When tetragonal Sn$_2$AgMg$_3$ (P4/mmm) is calculated with r2SCAN, the reflectance (450 nm) is 78 %, the reflectance (550 nm) is 80 %, the reflectance (633 nm) is 81 % and the reflectance (650 nm) is 82 %. We ran r2SCAN on cubic Fe$_2$W (Fd-3m) and found that its reflectance (450 nm) is 58 %, its reflectance (550 nm) is 60 %, its reflectance (633 nm) is 57 % and its reflectance (650 nm) is 56 %. When cubic Ba$_2$LuCmO$_6$ (Fm-3m) is calculated with r2SCAN, the reflectance (450 nm) is 7 %, the reflectance (550 nm) is 8 %, the reflectance (633 nm) is 8 % and the reflectance (650 nm) is 7 %. When orthorhombic Ir$_2$Rh$_3$W (Pmmn) is calculated with r2SCAN, the reflectance (450 nm) is 66 %, the reflectance (550 nm) is 67 %, the reflectance (633 nm) is 67 % and the reflectance (650 nm) is 67 %. We ran r2SCAN on LaRh2Pd3 (Cmmm) and found that its reflectance (450 nm) is 57 %, its reflectance (550 nm) is 62 %, its reflectance (633 nm) is 63 % and its reflectance (650 nm) is 64 %. When Ni5Pt (P-62m) is calculated with r2SCAN, the reflectance (450 nm) is 68 %, the reflectance (550 nm) is 68 %, the reflectance (633 nm) is 71 % and the reflectance (650 nm) is 72 %. When La2Th (I4/mmm) is calculated with r2SCAN, the reflectance (450 nm) is 75 %, the reflectance (550 nm) is 73 %, the reflectance (633 nm) is 73 % and the reflectance (650 nm) is 74 %. When rhombohedral Sc$_2$SbS (R3m) is calculated with r2SCAN, the reflectance (450 nm) is 40 %, the reflectance (550 nm) is 46 %, the reflectance (633 nm) is 46 % and the reflectance (650 nm) is 46 %. When tetragonal Pt$_2$Ca$_2$Ba (I4/mmm) is calculated with r2SCAN, the reflectance (450 nm) is 31 %, the reflectance (550 nm) is 41 %, the reflectance (633 nm) is 41 % and the reflectance (650 nm) is 42 %. We ran r2SCAN on orthorhombic Ni$_2$TiB$_4$ (Immm) and found that its reflectance (450 nm) is 47 %, its reflectance (550 nm) is 52 %, its reflectance (633 nm) is 60 % and its reflectance (650 nm) is 61 %. When La2Sc2Ge2C (I4/mmm) is calculated with r2SCAN, the reflectance (450 nm) is 37 %, the reflectance (550 nm) is 39 %, the reflectance (633 nm) is 44 % and the reflectance (650 nm) is 46 %. When Ge5Se4S (C2/m) is calculated with r2SCAN, the reflectance (450 nm) is 71 %, the reflectance (550 nm) is 73 %, the reflectance (633 nm) is 66 % and the reflectance (650 nm) is 65 %.